{"compound": "monoclinic N₄OSTi₄", "space_group": "Cm", "method": "MACE-MPA-0 (machine-learned potential)", "remark": "doubtful: the cell and its end members may not have kept one structure", "energy of mixing from Ti2N2O and Ti2N2S in the Cmc21 structure [meV/atom]": 15.75}